Si2N2O, O primary knock-on atom (PKA), sinoite (c < b < a), bonded to 2 Si, 200-atom model, 0 K, kick ~3° from [001], 79° from aiming at a bonded neighbour, trajectory line 0.2 Å from the O atom 4.8 Å ahead by r2SCAN molecular dynamics (remark: this method missed its lab check in oxides; may be off, as a trajectory didn't conserve energy well; from the kinematics of one head-on collision with a free atom) => lowest H ion impact energy that can deliver the threshold recoil for any residual damage 73.5 eV, lowest He ion impact energy that can deliver the threshold recoil for any residual damage 25.6 eV, lowest B ion impact energy that can deliver the threshold recoil for any residual damage 17.0 eV, lowest F ion impact energy that can deliver the threshold recoil for any residual damage 16.5 eV, lowest Ar ion impact energy that can deliver the threshold recoil for any residual damage 20.1 eV, lowest As ion impact energy that can deliver the threshold recoil for any residual damage 28.3 eV
rock salt PbSe, Ga_Pb by HSE06 (remark: this method missed its lab check) => maximum stable charge state 1 e, lowest charge state that is stable -1 e
Ge-I, P_Ge–P_Ge, total magnetic moment 0 μB for q = +2 and 1 μB for q = +1 by DD-r2SCAN (remark: the pair isn't bound at some charges) => (2+/+) CTL above the VBM 0.10 eV, (2+/+) CTL below the CBM 0.60 eV
α-quartz SiO2(0001) surface bearing 9.7 F/nm², after uptake of 0.7 HF/nm², periodic surface cell, 1.44 nm² in area by r2SCAN+rVV10 (remark: a rebuilt layer, which a real surface needn't reach) => mean Bader charge per added hydrogen atom bonded to 1 O 0.64 e, mean length of the H-O bonds formed by added H with O coordination number 1 0.961 Å